DFT results

| formula | space group | system | method | surface energy σ [J/m2] |
|---|---|---|---|---|
| ordered Cd0.5Zn0.5Te(11-20) surface | P3m1 | 4.4 Å thick film | LDA | 0.29 |